1. MgBeSe₂ (space group P6₃mc, #186): DFT (PBEsol) (remark: doubtful: it includes the strain energy of another functional's geometry) energy of formation -0.91 eV/atom
2. Al2AsSb (space group P-4m2): DFT (PBEsol) energy of formation -0.24 eV/atom